Simulation summary

| Compound | Space group | System | Functional | Remark | Result |
|---|---|---|---|---|---|
| wurtzite AlN | P63mc, no. 186 | Ge_Al–H_i complex, charge +1, spin 1/2, about Cs symmetry, nucleus: Al with 4 N at 1.88 to 1.96 Å and 1 H at 1.99 Å, 1.99 Å from the atom with the most spin, mean of 2 alike | PBEsol on HSE06 geometries | this charge is never the stable one | ²⁷Al quadrupolar coupling constant 6.28 MHz; ∫(ρ↑ − ρ↓) dV over the atom's Voronoi cell 0.008 electrons |
| alpha-Al2O3 | R-3c, no. 167 | Ca_Al–H_i complex, charge +2, spin 1, about C1 symmetry, nucleus: Al with 6 O at 1.80 to 2.12 Å, 5.85 Å from the atom with the most spin | DD-PBE0 on HSE06 geometries | the sign means little, as η is near 1 | ²⁷Al quadrupolar coupling constant -6.20 MHz |